First-principles data

Calculations on a surface Zr atom (bonded to 6 O, and to S of the adsorbate; 1.1 Å below the adsorbate-free surface's top heavy atom) beside reacted EtSH (split into C2H5S (on Zr) and H (on O)) on clean monoclinic ZrO2(001) slab (coverage 0.93 × 10¹⁴ cm⁻²) with r²SCAN+rVV10 (remark: the surface is metastable, as it has a lower form; other products may be lower) yield a shortest Zr-O bond distance of 2.04 Å, a longest Zr–O bond length of 2.44 Å and a Zr–S(ads) bond length of 2.71 Å.